First-principles data

C17H12N2O (space group P-1) by r²SCAN+rVV10 → energy spacing of the two uppermost valence bands 0.19 eV
C₅H₁₁IN₂OS (space group P1̄) by r²SCAN+rVV10 → first-neighbor distance r(H–O) 0.98 Å, first-neighbor distance r(H–N) 1.02 Å, first-neighbor distance r(C–H) 1.08 Å, first-neighbor distance r(C–N) 1.32 Å, minimum C–C interatomic distance 1.35 Å, first-neighbor distance r(C–S) 1.73 Å
Ga₂Ni₈P (space group Immm) by r²SCAN → worst-axis ρ_0λ 19.4 ×10⁻¹⁶ Ω m²
RuRb₄O₅ (space group C2) by HSE06 → calculated minimum vertical gap between the valence and conduction bands 2.66 eV
Co₃LuB₂ (space group P6/mmm) by r²SCAN → boron 2p occupation number per atom 2.6, occupied B 2p band center relative to the Fermi level -4.06 eV
Ba3Sc2Bi4 (space group C2/m) by r²SCAN+rVV10 → worst-axis ρ_0λ 849 ×10⁻¹⁶ Ω m²
CrZnF₅ (space group P2₁/c) by r²SCAN+U → distance to the convex hull 50 meV/atom, density 4.17 g cm⁻³
CrInAc₂S₆ (space group P2₁/c) by r²SCAN → formation enthalpy -1.72 eV atom⁻¹